Computed values

## BaYPd2P2 in P-3m1
GGA-PBEsol results
min. optical phonon freq. at Γ (imag. as negative): 74.08 cm-1
300 K lattice-scattering resistivity in the basal plane: 14.50 uOhm cm
c-axis electron-phonon resistivity at 300 K: 769.7 uOhm cm
λ: 0.262
electronic mean free path at T = 300 K: 12.44 nm

## CaAg<sub>2</sub>GeS<sub>4</sub> in #23, uniaxial strain ∥ [100]: +0.75%
HSE results
min. optical phonon freq. at Γ (imag. as negative): 42.80 cm-1